Computed values

| Formula | Symmetry | Theory | Result |
|---|---|---|---|
| wurtzite aluminum monophosphide | P6_3mc, #186 | DFT-PBEsol | mean atomic volume 20 Å^3/atom |
| orthorhombic MgCs2IBr3 | Immm, #71 | PET-OMAD-S (machine-learned potential) | compression modulus 16 GPa |